Calculated properties

[r2SCAN] monoclinic HfO2 (space group P21/c), interstitial H next to interstitial H, net spin 1 μB at charge -1 and 0 μB at charge -2, in a metastable form at charge -2 (remark: one charge is never the lowest (negative U); the pair isn't bound at some charges; one vibration describes it poorly; the carrier changes its orbital on the way; the host also self-traps holes; such barriers missed their lab check, and real ones can be far lower): classical hole trapping barrier from configuration-coordinate potential energy curves, defect charge -2 before capture = 0.35 eV, non-radiative hole-capture barrier by Marcus theory, starting from charge state -2 = 0.12 eV
[DD-r²SCAN] silicon-I, substitutional arsenic dopant neighboring a substitutional carbon dopant, total spin moment of 0 μB in the +1 charge state and 1 μB in the 0 charge state (remark: the pair isn't bound at some charges; such barriers missed their lab check, and real ones can be far lower): classical hole trapping barrier from configuration-coordinate potential energy curves, defect charge 0 before capture = 0.01 eV
[HISS] wurtzite gallium(III) nitride (space group P63mc), gallium interstitial, total spin moment of 1 μB in the +2 charge state and 0 μB in the +1 charge state (remark: one vibration describes it poorly; such barriers missed their lab check, and real ones can be far lower): classical electron-capture energy barrier from the crossing of the configuration-coordinate curves, initial charge +2 = 0.29 eV, Eb (Marcus), electron capture, q = +2 = 0.07 eV, classical hole trapping barrier from configuration-coordinate potential energy curves, defect charge +1 before capture = 0.85 eV, non-radiative hole-capture barrier by Marcus theory, starting from charge state +1 = 0.36 eV
[HISS] beta-Si3N4 (space group P63/m), P on Si's site, net spin 0 μB at charge -1 and 1 μB at charge -2 (remark: it has rearranged away from the named sites; one charge is never the lowest (negative U); from an extrapolated curve; such barriers missed their lab check, and real ones can be far lower): classical electron-capture energy barrier from the crossing of the configuration-coordinate curves, initial charge -1 = 0.24 eV, Eb (Marcus), electron capture, q = -1 = 0.21 eV, non-radiative hole-capture barrier by Marcus theory, starting from charge state -2 = 1.69 eV